Simulation summary

Compound  Symmetry  Theory  Magnetization M [μB per atom]
CrYPoO6  P-31c  DFT-r2SCAN  0.0